Relaxed structures from a DFT study of the reaction O-H* + SnMe(NMe2)3 → O-SnMe(NMe2)2* + HNMe2 (first ligand exchange) on hydroxylated rutile SnO2(110), with 4.7 terminal OH and 4.7 bridging OH per nm²

They can include metastable forms and reference structures, such as a clean host or a free molecule. Learned potentials proposed many of the starting structures, and made any amorphous part.

A slab (C7H45N3O108Sn49), relaxed in r2SCAN+rVV10 with the first 90 atoms held:
212
Lattice="11.7086 0 0 4.0184 10.9974 0 0 0 35" pbc="T T F"
H 0.828 0.143 6.003
H 3.453 1.976 6.006
H 6.062 3.806 6
H 8.692 5.643 6.003
H 11.317 7.475 6.007
H 13.927 9.304 6.001
O 2.922 1.295 6.444
O 5.537 3.125 6.444
O 8.164 4.962 6.444
O 10.786 6.794 6.445
O 13.402 8.622 6.445
O 4.319 10.459 6.444
H 6.565 1.755 6.693
H 9.187 3.588 6.692
H 11.807 5.422 6.694
H 2.718 7.256 6.695
H 5.341 9.089 6.694
H 7.963 10.921 6.693
O 7.095 1.01 7.107
O 9.716 2.843 7.107
O 12.337 4.676 7.109
O 3.249 6.51 7.108
O 5.871 8.343 7.108
O 8.492 10.176 7.108
O 9.669 0.12 8.24
O 12.29 1.953 8.241
O 3.202 3.786 8.242
O 5.824 5.619 8.24
O 8.445 7.452 8.241
O 11.066 9.284 8.242
Sn 2.659 1.777 8.392
Sn 5.279 3.61 8.392
Sn 7.901 5.443 8.391
Sn 10.522 7.275 8.392
Sn 13.143 9.109 8.392
Sn 4.056 10.942 8.392
Sn 8.5 1.793 8.464
Sn 11.122 3.626 8.466
Sn 2.034 5.459 8.466
Sn 4.655 7.292 8.465
Sn 7.277 9.125 8.466
Sn 9.898 10.958 8.466
O 4.719 1.633 8.638
O 7.339 3.466 8.635
O 9.961 5.299 8.638
O 12.582 7.132 8.639
O 3.494 8.965 8.635
O 6.116 10.798 8.637
O 7.262 0.776 9.745
O 9.883 2.609 9.745
O 12.504 4.442 9.746
O 3.417 6.274 9.745
O 6.038 8.107 9.745
O 8.659 9.94 9.746
O 11.658 0.071 10.449
O 2.571 1.904 10.45
O 5.192 3.738 10.449
O 7.813 5.571 10.449
O 10.434 7.403 10.45
O 13.055 9.236 10.45
Sn 1.314 0.911 11.747
O 5.114 1.058 11.712
Sn 3.936 2.744 11.747
O 7.735 2.891 11.712
Sn 6.556 4.577 11.747
O 10.356 4.724 11.713
Sn 9.178 6.41 11.747
O 12.977 6.557 11.713
Sn 11.799 8.243 11.747
O 3.89 8.39 11.713
Sn 14.42 10.076 11.748
O 6.511 10.223 11.714
Sn 7.173 0.905 11.802
Sn 9.794 2.737 11.802
Sn 12.415 4.57 11.802
Sn 3.328 6.403 11.802
Sn 5.949 8.236 11.802
Sn 8.57 10.069 11.802
O 9.226 0.759 11.857
O 11.847 2.592 11.857
O 2.76 4.425 11.857
O 5.381 6.258 11.858
O 8.002 8.091 11.858
O 10.623 9.924 11.857
O 2.657 1.782 13.054
O 5.278 3.615 13.054
O 7.899 5.448 13.054
O 10.52 7.281 13.055
O 13.141 9.114 13.055
O 4.054 10.947 13.054
O 7.116 0.977 13.847
O 9.739 2.814 13.846
O 12.36 4.647 13.844
O 3.286 6.47 13.846
O 5.907 8.301 13.851
O 8.527 10.131 13.852
O 9.641 0.167 15.031
O 12.262 2.002 15.029
Sn 11.697 0.019 15.098
Sn 2.601 1.847 15.11
Sn 8.466 1.844 15.149
Sn 5.225 3.682 15.097
O 3.169 3.827 15.058
Sn 7.851 5.516 15.099
Sn 13.707 5.514 15.141
O 5.798 5.663 15.052
Sn 10.472 7.352 15.096
O 8.419 7.495 15.05
Sn 13.099 9.189 15.106
O 11.043 9.331 15.064
Sn 5.84 0.013 15.159
O 4.66 1.697 15.188
O 7.286 3.532 15.194
Sn 11.086 3.677 15.151
O 9.909 5.365 15.192
O 12.532 7.202 15.193
Sn 4.628 7.348 15.156
O 3.447 9.025 15.176
Sn 7.242 9.175 15.16
O 6.069 10.858 15.177
O 7.21 0.853 16.445
O 12.447 4.531 16.443
O 3.359 6.359 16.44
O 9.829 2.687 16.451
O 5.985 8.192 16.473
O 8.596 10.014 16.465
O 11.626 0.131 17.125
O 5.133 3.804 17.149
O 2.496 1.935 17.175
O 7.764 5.651 17.159
O 10.387 7.477 17.153
O 13.053 9.313 17.17
O 5.062 1.126 18.218
O 7.688 2.963 18.273
O 10.299 4.788 18.286
O 12.935 6.624 18.272
O 3.862 8.438 18.341
Sn 3.886 2.781 18.421
Sn 6.52 4.617 18.422
Sn 9.15 6.46 18.431
Sn 11.78 8.307 18.409
O 6.463 10.251 18.386
Sn 1.244 0.937 18.494
Sn 7.114 0.985 18.498
Sn 9.752 2.797 18.51
Sn 12.363 4.648 18.495
Sn 3.282 6.464 18.48
Sn 5.908 8.295 18.547
Sn 8.526 10.148 18.524
Sn 14.428 10.155 18.479
O 2.729 4.465 18.647
O 5.35 6.276 18.625
O 10.602 9.964 18.649
O 9.168 0.808 18.653
O 11.822 2.667 18.654
O 7.989 8.132 18.711
O 2.7 1.75 19.813
O 5.3 3.573 19.786
O 7.924 5.409 19.803
O 10.58 7.235 19.778
O 13.161 9.067 19.807
O 4.032 10.977 19.757
H 3.271 1.003 20.188
H 5.833 2.819 20.185
H 8.456 4.657 20.197
H 11.117 6.487 20.179
H 13.681 8.308 20.183
O 8.364 10.762 20.443
O 6.806 1.429 20.455
O 9.475 3.261 20.473
O 12.121 5.125 20.463
O 3.023 6.879 20.467
O 5.652 8.25 20.612
H 4.901 7.631 20.679
H 6.138 0.797 20.775
H 2.455 6.188 20.841
H 8.893 2.596 20.868
H 11.561 4.453 20.877
H 8.026 10.102 21.114
H 4.573 10.283 21.218
H 8.144 7.38 21.468
H 9.563 8.404 21.68
H 14.188 10.669 21.98
C 8.659 8.035 22.173
H 14.573 8.951 22.18
H 11.922 1.331 22.267
N 4.525 10.244 22.264
H 1.905 0.816 22.351
H 5.906 6.011 22.358
N 7.802 9.164 22.538
C 14.805 9.957 22.531
H 4.226 6.498 22.62
C 0.898 0.603 22.708
Sn 5.86 8.642 22.924
H 9.35 10.504 22.945
C 5.242 6.591 22.998
H 8.972 7.442 23.046
C 8.487 10.066 23.459
H 14.591 10.027 23.595
H 0.88 0.669 23.794
H 7.826 10.87 23.779
H 5.297 6.243 24.028
H 8.858 9.56 24.361
N 5.838 9.256 24.928
H 7.534 8.009 25.119
H 4.055 10.346 25.212
C 6.666 8.341 25.697
C 4.63 9.543 25.673
H 3.958 8.673 25.8
H 6.128 7.434 26.028
H 7.049 8.832 26.602
H 4.892 9.885 26.683

A slab (C7H45N3O108Sn49), relaxed in r2SCAN+rVV10 with the first 90 atoms held:
212
Lattice="11.7086 0 0 4.0184 10.9974 0 0 0 35" pbc="T T F"
H 0.828 0.143 6.003
H 3.453 1.976 6.006
H 6.062 3.806 6
H 8.692 5.643 6.003
H 11.317 7.475 6.007
H 13.927 9.304 6.001
O 2.922 1.295 6.444
O 5.537 3.125 6.444
O 8.164 4.962 6.444
O 10.786 6.794 6.445
O 13.402 8.622 6.445
O 4.319 10.459 6.444
H 6.565 1.755 6.693
H 9.187 3.588 6.692
H 11.807 5.422 6.694
H 2.718 7.256 6.695
H 5.341 9.089 6.694
H 7.963 10.921 6.693
O 7.095 1.01 7.107
O 9.716 2.843 7.107
O 12.337 4.676 7.109
O 3.249 6.51 7.108
O 5.871 8.343 7.108
O 8.492 10.176 7.108
O 9.669 0.12 8.24
O 12.29 1.953 8.241
O 3.202 3.786 8.242
O 5.824 5.619 8.24
O 8.445 7.452 8.241
O 11.066 9.284 8.242
Sn 2.659 1.777 8.392
Sn 5.279 3.61 8.392
Sn 7.901 5.443 8.391
Sn 10.522 7.275 8.392
Sn 13.143 9.109 8.392
Sn 4.056 10.942 8.392
Sn 8.5 1.793 8.464
Sn 11.122 3.626 8.466
Sn 2.034 5.459 8.466
Sn 4.655 7.292 8.465
Sn 7.277 9.125 8.466
Sn 9.898 10.958 8.466
O 4.719 1.633 8.638
O 7.339 3.466 8.635
O 9.961 5.299 8.638
O 12.582 7.132 8.639
O 3.494 8.965 8.635
O 6.116 10.798 8.637
O 7.262 0.776 9.745
O 9.883 2.609 9.745
O 12.504 4.442 9.746
O 3.417 6.274 9.745
O 6.038 8.107 9.745
O 8.659 9.94 9.746
O 11.658 0.071 10.449
O 2.571 1.904 10.45
O 5.192 3.738 10.449
O 7.813 5.571 10.449
O 10.434 7.403 10.45
O 13.055 9.236 10.45
Sn 1.314 0.911 11.747
O 5.114 1.058 11.712
Sn 3.936 2.744 11.747
O 7.735 2.891 11.712
Sn 6.556 4.577 11.747
O 10.356 4.724 11.713
Sn 9.178 6.41 11.747
O 12.977 6.557 11.713
Sn 11.799 8.243 11.747
O 3.89 8.39 11.713
Sn 14.42 10.076 11.748
O 6.511 10.223 11.714
Sn 7.173 0.905 11.802
Sn 9.794 2.737 11.802
Sn 12.415 4.57 11.802
Sn 3.328 6.403 11.802
Sn 5.949 8.236 11.802
Sn 8.57 10.069 11.802
O 9.226 0.759 11.857
O 11.847 2.592 11.857
O 2.76 4.425 11.857
O 5.381 6.258 11.858
O 8.002 8.091 11.858
O 10.623 9.924 11.857
O 2.657 1.782 13.054
O 5.278 3.615 13.054
O 7.899 5.448 13.054
O 10.52 7.281 13.055
O 13.141 9.114 13.055
O 4.054 10.947 13.054
O 7.116 0.976 13.847
O 9.74 2.814 13.846
O 12.36 4.647 13.844
O 3.285 6.469 13.845
O 5.907 8.301 13.85
O 8.528 10.131 13.852
O 9.64 0.166 15.032
O 12.262 2.003 15.029
Sn 11.697 0.018 15.097
Sn 2.601 1.846 15.11
Sn 8.466 1.844 15.149
Sn 5.225 3.682 15.096
O 3.17 3.827 15.057
Sn 7.851 5.517 15.099
Sn 13.707 5.513 15.141
O 5.797 5.663 15.053
Sn 10.473 7.352 15.098
O 8.42 7.495 15.051
Sn 13.099 9.188 15.107
O 11.043 9.331 15.064
Sn 5.84 0.012 15.162
O 4.66 1.696 15.189
O 7.286 3.532 15.194
Sn 11.087 3.677 15.152
O 9.91 5.365 15.192
O 12.532 7.202 15.193
Sn 4.627 7.347 15.153
O 3.446 9.024 15.175
Sn 7.244 9.176 15.159
O 6.069 10.858 15.177
O 7.209 0.855 16.446
O 12.447 4.532 16.446
O 3.358 6.358 16.439
O 9.829 2.688 16.451
O 5.986 8.192 16.468
O 8.596 10.013 16.468
O 11.626 0.13 17.123
O 5.133 3.8 17.148
O 2.496 1.936 17.175
O 7.766 5.65 17.158
O 10.391 7.476 17.156
O 13.051 9.311 17.172
O 5.061 1.124 18.225
O 7.688 2.963 18.273
O 10.299 4.788 18.287
O 12.937 6.624 18.281
O 3.861 8.438 18.329
Sn 3.886 2.781 18.421
Sn 6.52 4.616 18.418
Sn 9.151 6.46 18.432
Sn 11.782 8.307 18.417
O 6.465 10.252 18.385
Sn 1.242 0.935 18.493
Sn 7.115 0.985 18.499
Sn 9.753 2.797 18.51
Sn 12.364 4.648 18.498
Sn 3.284 6.464 18.479
Sn 5.908 8.295 18.535
Sn 8.528 10.146 18.531
Sn 14.426 10.155 18.477
O 9.167 0.809 18.649
O 5.351 6.275 18.613
O 11.823 2.666 18.655
O 2.73 4.465 18.653
O 7.989 8.13 18.711
O 10.604 9.964 18.651
O 2.701 1.747 19.813
O 5.3 3.575 19.786
O 7.923 5.408 19.802
O 10.577 7.237 19.784
O 13.166 9.071 19.815
O 4.026 10.978 19.753
H 3.269 1.002 20.19
H 5.833 2.822 20.186
H 8.455 4.655 20.196
H 11.113 6.487 20.183
H 13.689 8.316 20.194
O 6.807 1.431 20.457
O 9.475 3.263 20.473
O 12.116 5.12 20.466
O 3.05 6.893 20.468
O 8.373 10.745 20.455
H 4.861 7.658 20.647
O 5.636 8.251 20.587
H 6.144 0.795 20.779
H 8.897 2.595 20.868
H 11.55 4.449 20.874
H 2.506 6.197 20.865
H 8.055 10.07 21.124
H 4.531 10.242 21.204
H 8.11 7.312 21.491
H 9.568 8.246 21.818
H 5.962 6.024 22.022
H 12.182 1.337 22.092
C 8.608 7.932 22.239
N 4.585 10.239 22.248
H 2.109 0.68 22.252
H 14.272 10.841 22.298
H 14.534 9.09 22.399
N 7.797 9.12 22.536
C 1.08 0.582 22.598
H 4.356 6.277 22.721
C 14.908 10.062 22.724
C 5.42 6.454 22.862
Sn 5.855 8.55 22.901
H 8.811 7.319 23.131
H 9.492 10.166 23.155
C 8.479 9.958 23.517
H 7.971 10.918 23.621
H 1.035 0.733 23.674
H 5.754 6.014 23.801
H 14.886 10.114 23.813
H 8.562 9.494 24.509
N 5.518 8.909 24.915
H 4.279 7.207 25.052
H 6.529 10.741 25.162
C 4.531 8.109 25.609
C 5.785 10.119 25.655
H 3.591 8.66 25.787
H 4.879 10.733 25.81
H 4.903 7.796 26.596
H 6.171 9.881 26.658

A slab (C7H45N3O108Sn49), relaxed in r2SCAN+rVV10 with the first 90 atoms held:
212
Lattice="11.7086 0 0 4.0184 10.9974 0 0 0 35" pbc="T T F"
H 0.828 0.143 6.003
H 3.453 1.976 6.006
H 6.062 3.806 6
H 8.692 5.643 6.003
H 11.317 7.475 6.007
H 13.927 9.304 6.001
O 2.922 1.295 6.444
O 5.537 3.125 6.444
O 8.164 4.962 6.444
O 10.786 6.794 6.445
O 13.402 8.622 6.445
O 4.319 10.459 6.444
H 6.565 1.755 6.693
H 9.187 3.588 6.692
H 11.807 5.422 6.694
H 2.718 7.256 6.695
H 5.341 9.089 6.694
H 7.963 10.921 6.693
O 7.095 1.01 7.107
O 9.716 2.843 7.107
O 12.337 4.676 7.109
O 3.249 6.51 7.108
O 5.871 8.343 7.108
O 8.492 10.176 7.108
O 9.669 0.12 8.24
O 12.29 1.953 8.241
O 3.202 3.786 8.242
O 5.824 5.619 8.24
O 8.445 7.452 8.241
O 11.066 9.284 8.242
Sn 2.659 1.777 8.392
Sn 5.279 3.61 8.392
Sn 7.901 5.443 8.391
Sn 10.522 7.275 8.392
Sn 13.143 9.109 8.392
Sn 4.056 10.942 8.392
Sn 8.5 1.793 8.464
Sn 11.122 3.626 8.466
Sn 2.034 5.459 8.466
Sn 4.655 7.292 8.465
Sn 7.277 9.125 8.466
Sn 9.898 10.958 8.466
O 4.719 1.633 8.638
O 7.339 3.466 8.635
O 9.961 5.299 8.638
O 12.582 7.132 8.639
O 3.494 8.965 8.635
O 6.116 10.798 8.637
O 7.262 0.776 9.745
O 9.883 2.609 9.745
O 12.504 4.442 9.746
O 3.417 6.274 9.745
O 6.038 8.107 9.745
O 8.659 9.94 9.746
O 11.658 0.071 10.449
O 2.571 1.904 10.45
O 5.192 3.738 10.449
O 7.813 5.571 10.449
O 10.434 7.403 10.45
O 13.055 9.236 10.45
Sn 1.314 0.911 11.747
O 5.114 1.058 11.712
Sn 3.936 2.744 11.747
O 7.735 2.891 11.712
Sn 6.556 4.577 11.747
O 10.356 4.724 11.713
Sn 9.178 6.41 11.747
O 12.977 6.557 11.713
Sn 11.799 8.243 11.747
O 3.89 8.39 11.713
Sn 14.42 10.076 11.748
O 6.511 10.223 11.714
Sn 7.173 0.905 11.802
Sn 9.794 2.737 11.802
Sn 12.415 4.57 11.802
Sn 3.328 6.403 11.802
Sn 5.949 8.236 11.802
Sn 8.57 10.069 11.802
O 9.226 0.759 11.857
O 11.847 2.592 11.857
O 2.76 4.425 11.857
O 5.381 6.258 11.858
O 8.002 8.091 11.858
O 10.623 9.924 11.857
O 2.657 1.782 13.054
O 5.278 3.615 13.054
O 7.899 5.448 13.054
O 10.52 7.281 13.055
O 13.141 9.114 13.055
O 4.054 10.947 13.054
O 7.118 0.979 13.847
O 9.738 2.814 13.846
O 12.364 4.649 13.847
O 3.28 6.464 13.848
O 5.905 8.3 13.847
O 8.529 10.134 13.847
O 9.639 0.167 15.032
O 12.262 2.001 15.03
O 5.795 5.661 15.048
Sn 11.696 0.018 15.098
Sn 2.6 1.848 15.113
Sn 5.225 3.682 15.099
Sn 11.087 3.677 15.148
O 3.171 3.828 15.062
Sn 7.849 5.516 15.098
Sn 4.619 7.342 15.146
Sn 10.476 7.352 15.095
O 8.42 7.495 15.051
Sn 13.1 9.189 15.109
O 11.045 9.332 15.06
Sn 5.843 0.014 15.155
O 4.66 1.697 15.194
Sn 8.466 1.845 15.153
O 7.285 3.531 15.193
O 9.908 5.365 15.194
Sn 13.709 5.515 15.158
O 12.535 7.202 15.191
O 3.446 9.024 15.174
Sn 7.245 9.178 15.15
O 6.069 10.858 15.175
O 7.202 0.859 16.449
O 12.447 4.523 16.444
O 5.981 8.183 16.448
O 9.829 2.689 16.451
O 3.366 6.363 16.461
O 8.602 10.018 16.455
O 11.622 0.123 17.126
O 10.401 7.476 17.147
O 2.492 1.943 17.179
O 5.133 3.805 17.156
O 7.753 5.647 17.156
O 13.055 9.314 17.173
O 5.052 1.116 18.259
O 7.684 2.964 18.278
O 10.301 4.787 18.28
O 12.925 6.62 18.253
O 6.476 10.263 18.331
Sn 3.881 2.783 18.425
Sn 6.517 4.62 18.43
Sn 9.156 6.457 18.413
Sn 11.783 8.307 18.416
O 3.868 8.437 18.367
Sn 1.238 0.93 18.495
Sn 7.113 0.986 18.503
Sn 9.751 2.797 18.511
Sn 12.363 4.646 18.493
Sn 3.275 6.472 18.525
Sn 5.908 8.285 18.491
Sn 8.531 10.135 18.518
Sn 14.424 10.156 18.49
O 8.002 8.126 18.633
O 9.164 0.811 18.65
O 11.821 2.665 18.656
O 2.729 4.466 18.655
O 5.353 6.288 18.686
O 10.602 9.967 18.655
O 2.687 1.753 19.821
O 5.295 3.572 19.79
O 7.936 5.412 19.795
O 10.56 7.25 19.782
O 13.161 9.067 19.812
O 4.029 10.971 19.765
H 3.235 1.02 20.222
H 5.828 2.822 20.194
H 8.469 4.658 20.191
H 11.093 6.504 20.187
H 13.678 8.292 20.189
O 6.82 1.435 20.464
O 9.474 3.274 20.47
O 12.122 5.135 20.459
O 2.888 6.877 20.485
O 5.961 8.571 20.521
O 8.32 10.677 20.478
H 6.512 9.368 20.572
H 6.181 0.79 20.809
H 13.94 6.224 20.783
H 8.899 2.606 20.872
H 11.588 4.454 20.891
H 4.297 9.985 21.242
H 8.125 10.034 21.205
H 6.251 5.953 21.487
H 8.255 7.376 21.529
H 4.539 5.934 21.939
H 9.57 8.388 22.119
H 1.85 0.377 22.29
H 11.909 1.019 22.297
C 5.546 6.147 22.292
N 4.35 9.912 22.276
C 8.6 7.955 22.387
H 14.342 8.708 22.435
H 14.022 10.456 22.412
C 0.847 0.234 22.696
N 7.645 9.032 22.69
Sn 5.726 8.212 22.765
C 14.694 9.679 22.785
H 5.793 5.553 23.17
H 8.759 7.27 23.234
H 9.138 10.185 23.59
H 0.877 0.293 23.783
C 8.13 9.818 23.818
H 14.706 9.689 23.874
H 7.496 10.69 23.982
H 4.138 6.41 24.5
N 5.195 8.214 24.767
H 8.189 9.248 24.757
C 4.214 7.241 25.203
H 3.205 7.675 25.313
H 5.99 10.06 25.394
C 5.241 9.327 25.685
H 4.271 9.851 25.781
H 4.488 6.824 26.183
H 5.501 8.979 26.696

A slab (C7H45N3O108Sn49), relaxed in r2SCAN+rVV10 with the first 90 atoms held:
212
Lattice="11.7086 0 0 4.0184 10.9974 0 0 0 35" pbc="T T F"
H 0.828 0.143 6.003
H 3.453 1.976 6.006
H 6.062 3.806 6
H 8.692 5.643 6.003
H 11.317 7.475 6.007
H 13.927 9.304 6.001
O 2.922 1.295 6.444
O 5.537 3.125 6.444
O 8.164 4.962 6.444
O 10.786 6.794 6.445
O 13.402 8.622 6.445
O 4.319 10.459 6.444
H 6.565 1.755 6.693
H 9.187 3.588 6.692
H 11.807 5.422 6.694
H 2.718 7.256 6.695
H 5.341 9.089 6.694
H 7.963 10.921 6.693
O 7.095 1.01 7.107
O 9.716 2.843 7.107
O 12.337 4.676 7.109
O 3.249 6.51 7.108
O 5.871 8.343 7.108
O 8.492 10.176 7.108
O 9.669 0.12 8.24
O 12.29 1.953 8.241
O 3.202 3.786 8.242
O 5.824 5.618 8.24
O 8.445 7.452 8.241
O 11.066 9.284 8.242
Sn 2.659 1.777 8.392
Sn 5.279 3.61 8.392
Sn 7.901 5.443 8.391
Sn 10.522 7.275 8.392
Sn 13.143 9.109 8.392
Sn 4.056 10.942 8.392
Sn 8.5 1.793 8.464
Sn 11.122 3.626 8.466
Sn 2.034 5.459 8.466
Sn 4.655 7.292 8.465
Sn 7.277 9.125 8.466
Sn 9.898 10.958 8.466
O 4.719 1.633 8.638
O 7.339 3.466 8.635
O 9.961 5.299 8.638
O 12.582 7.132 8.638
O 3.494 8.965 8.635
O 6.116 10.798 8.637
O 7.262 0.776 9.745
O 9.883 2.609 9.745
O 12.504 4.442 9.746
O 3.417 6.274 9.746
O 6.038 8.107 9.745
O 8.659 9.94 9.746
O 11.658 0.071 10.449
O 2.571 1.904 10.45
O 5.192 3.738 10.449
O 7.813 5.57 10.449
O 10.434 7.403 10.45
O 13.056 9.236 10.45
Sn 1.314 0.911 11.747
O 5.114 1.058 11.712
Sn 3.936 2.744 11.747
O 7.735 2.891 11.712
Sn 6.556 4.577 11.747
O 10.356 4.724 11.713
Sn 9.178 6.41 11.747
O 12.977 6.557 11.713
Sn 11.799 8.243 11.747
O 3.89 8.39 11.713
Sn 14.42 10.076 11.748
O 6.511 10.223 11.714
Sn 7.173 0.904 11.802
Sn 9.794 2.737 11.802
Sn 12.415 4.57 11.802
Sn 3.328 6.403 11.802
Sn 5.949 8.236 11.802
Sn 8.57 10.069 11.802
O 9.226 0.759 11.857
O 11.847 2.592 11.857
O 2.76 4.425 11.858
O 5.381 6.258 11.858
O 8.002 8.091 11.858
O 10.623 9.924 11.857
O 2.657 1.782 13.054
O 5.278 3.615 13.054
O 7.899 5.448 13.054
O 10.52 7.28 13.054
O 13.141 9.114 13.054
O 4.054 10.947 13.054
O 7.119 0.979 13.846
O 9.743 2.812 13.846
O 12.367 4.644 13.849
O 8.517 10.141 13.848
O 3.279 6.475 13.853
O 5.897 8.306 13.85
O 9.639 0.165 15.037
O 12.261 1.999 15.042
O 3.176 3.832 15.043
O 5.795 5.662 15.044
O 8.419 7.497 15.045
O 11.041 9.332 15.039
Sn 11.692 0.02 15.1
Sn 8.465 1.845 15.148
Sn 2.606 1.854 15.097
Sn 5.227 3.686 15.098
Sn 7.849 5.52 15.096
Sn 10.472 7.354 15.099
Sn 13.092 9.184 15.103
Sn 5.844 0.013 15.15
O 4.666 1.7 15.193
O 7.286 3.532 15.194
Sn 11.088 3.682 15.153
O 9.908 5.366 15.191
Sn 13.711 5.514 15.161
O 12.531 7.198 15.192
Sn 4.62 7.344 15.164
O 3.441 9.031 15.192
Sn 7.239 9.177 15.159
O 6.062 10.865 15.191
O 9.829 2.678 16.444
O 8.615 10.014 16.448
O 7.21 0.852 16.451
O 12.455 4.514 16.454
O 3.366 6.345 16.468
O 5.992 8.172 16.457
O 11.591 0.155 17.154
O 2.515 1.992 17.151
O 5.134 3.818 17.158
O 7.757 5.648 17.15
O 10.389 7.489 17.154
O 13.001 9.316 17.161
O 10.291 4.785 18.234
O 3.851 8.461 18.247
O 6.46 10.293 18.212
O 5.063 1.127 18.269
O 7.682 2.955 18.275
O 12.919 6.616 18.269
Sn 1.278 0.96 18.423
Sn 3.894 2.798 18.432
Sn 6.522 4.632 18.425
Sn 9.146 6.467 18.419
Sn 11.768 8.296 18.448
Sn 14.389 10.122 18.446
Sn 7.123 0.976 18.506
Sn 9.744 2.808 18.493
Sn 12.357 4.647 18.511
Sn 3.273 6.484 18.535
Sn 5.896 8.315 18.522
Sn 8.514 10.145 18.501
O 9.197 0.804 18.676
O 11.817 2.634 18.654
O 2.727 4.468 18.695
O 5.361 6.303 18.694
O 7.976 8.134 18.65
O 10.592 9.971 18.678
O 2.688 1.734 19.788
O 5.315 3.572 19.795
O 7.936 5.411 19.787
O 10.543 7.237 19.793
O 13.181 9.063 19.799
O 4.097 10.907 19.791
H 3.224 0.973 20.18
H 5.851 2.813 20.183
H 8.472 4.66 20.185
H 11.067 6.473 20.193
H 13.724 8.291 20.194
H 4.662 10.159 20.179
O 3.008 7.05 20.429
O 5.737 8.932 20.437
O 6.849 1.462 20.463
O 9.495 3.307 20.451
O 11.968 5.063 20.455
O 8.202 10.605 20.45
H 11.32 4.409 20.766
H 7.558 9.958 20.787
H 6.319 0.775 20.891
H 8.976 2.624 20.899
H 2.848 6.359 21.143
H 5.384 8.332 21.14
H 1.952 3.786 21.726
H 3.713 3.754 21.661
H 6.755 5.39 21.827
C 2.86 4.013 22.29
H 6.088 3.906 22.538
H 14.628 8.471 22.456
H 3.997 9.865 22.451
N 2.884 5.442 22.61
C 6.37 4.938 22.739
H 12.523 5.597 22.88
N 4.922 8.044 22.929
C 3.762 8.928 22.972
H 6.314 9.607 23.064
H 2.874 3.373 23.187
C 13.442 5.798 23.44
Sn 4.695 6.061 23.416
H 7.134 4.965 23.514
H 6.956 8.015 23.481
C 6.08 8.662 23.569
H 13.46 6.861 23.691
H 3.455 9.198 23.994
H 13.404 5.227 24.38
H 5.923 8.882 24.636
H 5.316 3.96 25.464
N 4.673 5.96 25.457
H 3.876 7.877 25.753
C 4.712 4.645 26.064
H 3.714 4.192 26.192
C 3.885 6.895 26.23
H 2.838 6.578 26.372
H 5.171 4.698 27.061
H 4.321 7.021 27.231
